Computed values

- Co-Pd compound Co2Pd (space group P-3m1): MACE-MPA-0 (machine-learned potential) volume 12.7 Å³/atom